Computed values

Al3InP4 in Cm, no. 8, neutral In vacancy (VIn), cell size N_atoms = 48
functional: GGA-PBEsol
remark: doubtful: the moment doesn't fit the electron count, so bands are partly filled on this k-mesh
M_tot per cell: 1.249 μB
largest atomic spin magnetic moment: 0.231 μB

RbCl2 in I4/mmm, no. 139, substitutional S on the Cl site (SCl) (6-fold site), 1 out of 20
functional: r²SCAN+rVV10
M_tot per cell: 1 μB
largest atomic spin magnetic moment: 0.452 μB

HfAt4 in P-1, neutral At vacancy (2-fold site), 30-atom cell
functional: rVV10
M_tot per cell: 1 μB
largest atomic spin magnetic moment: 0.286 μB

V2BeO6 in C2, no. 5, substitutional N on the O site (N(O)) (site 3 of 3), with 8.33% nitrogen
functional: BEEF-vdW
M_tot per cell: 1 μB
largest atomic spin magnetic moment: 0.536 μB

NaCl-type SnSe, substitutional Rh on the Sn site (RhSn), 1 out of 27
functional: HSE
remark: doubtful
M_tot per cell: 3 μB
largest atomic spin magnetic moment: 1.485 μB

Ag3RbTe2 in P-1, no. 2, substitutional Co on the Ag site (CoAg) (next to 7 Ag and 3 Te), 1 out of 18
functional: TM
M_tot per cell: 2 μB
largest atomic spin magnetic moment: 1.769 μB

ZnMgO2 in Cm, no. 8, neutral Mg vacancy (VMg) (site 1 of 3), cell size N_atoms = 36
functional: rSCAN
M_tot per cell: 2 μB
largest atomic spin magnetic moment: 0.306 μB

tausonite (TiSrO3), substitutional Ce on the Sr site (CeSr), with 12.5% cerium
functional: AM05+U
remark: doubtful: the moment doesn't fit the electron count, so bands are partly filled on this k-mesh
M_tot per cell: 0.799 μB
largest atomic spin magnetic moment: 0.984 μB

SnCdRb2 in Cmcm, no. 63, neutral Rb self-interstitial (Rb(i)), cell size N_atoms = 32
functional: HSE12
remark: doubtful
M_tot per cell: 1 μB

Ta2MgBa3O9 in P-3m1, no. 164, substitutional Hf on the Ta site (HfTa), 1 out of 6
functional: GGA-PBEsol
M_tot per cell: 1 μB
largest atomic spin magnetic moment: 0.111 μB

TiZr3O8 in P-43m, no. 215, substitutional N on the O site (NO) (4-fold site), with 3.12% nitrogen
functional: GGA-PBEsol
M_tot per cell: 1 μB
largest atomic spin magnetic moment: 0.395 μB

BeO in P42/mnm, no. 136, substitutional P on the O site (PO), 1 out of 16
functional: AM05
M_tot per cell: 0.999 μB
largest atomic spin magnetic moment: 0.334 μB

FeNaCs2Cl6 in I4/mmm, no. 139, substitutional Se on the Cl site (SeCl), 1 out of 18
functional: AM05
M_tot per cell: 14 μB
largest atomic spin magnetic moment: 3.913 μB

ZnCdSi2As4 in I-4, no. 82, substitutional Au on the Zn site (AuZn), 1 out of 8
functional: optPBE-vdW
remark: doubtful
M_tot per cell: 0.214 μB
largest atomic spin magnetic moment: 0.029 μB

MoBr3 in Pmmn, no. 59, substitutional I on the Br site (IBr) (site 1 of 4), 1 out of 24
functional: rVV10
M_tot per cell: 0.000 μB
largest atomic spin magnetic moment: 1.776 μB

Al7P3As4 in R3m, neutral Al vacancy (site 1 of 7), 56-atom cell
functional: BEEF-vdW
remark: doubtful: the moment doesn't fit the electron count, so bands are partly filled on this k-mesh
M_tot per cell: 1.223 μB
largest atomic spin magnetic moment: 0.266 μB

InNi3 in P63/mmc, no. 194, substitutional Sn on the Ni site (SnNi), 1 out of 18
functional: r²SCAN
remark: doubtful
M_tot per cell: 0.000 μB

tetragonal SrHfO3 in I4/mcm, Na substituting for Sr, 1 in 6
functional: r²SCAN+D3(BJ)-ATM
M_tot per cell: 0.988 μB
largest atomic spin magnetic moment: 0.092 μB

BaCs2I4 in C2/m, no. 12, neutral Cs vacancy (VCs), cell size N_atoms = 28
functional: r²SCAN
remark: doubtful: the moment doesn't fit the electron count, so bands are partly filled on this k-mesh
M_tot per cell: 0.502 μB
largest atomic spin magnetic moment: 0.142 μB

Ti6Li2O13 in C2/m, no. 12, substitutional Ta on the Ti site (TaTi) (site 2 of 3), 1 out of 12
functional: r²SCAN+D3(BJ)-ATM
M_tot per cell: 1 μB
largest atomic spin magnetic moment: 0.209 μB

GaAgFr2F6 in Fm-3m, no. 225, substitutional Pb on the Ga site (PbGa), 1 out of 4
functional: r²SCAN+rVV10
remark: doubtful: the moment doesn't fit the electron count, so bands are partly filled on this k-mesh
M_tot per cell: 0.750 μB
largest atomic spin magnetic moment: 0.105 μB

Mg2SiO4 in P-3m1, no. 164, substitutional H on the O site (HO) (site 1 of 2), 1 out of 24
functional: MGGAC
M_tot per cell: 1.011 μB
largest atomic spin magnetic moment: 0.305 μB

ZrS3 in P21/m, no. 11, substitutional Al on the S site (AlS) (site 2 of 3), 1 out of 36
functional: rVV10
remark: doubtful
M_tot per cell: 0.439 μB
largest atomic spin magnetic moment: 0.052 μB

ZnMgS2 in P-4m2, no. 115, substitutional Ga on the Mg site (GaMg), 1 out of 8
functional: r²SCAN
M_tot per cell: 0.991 μB
largest atomic spin magnetic moment: 0.271 μB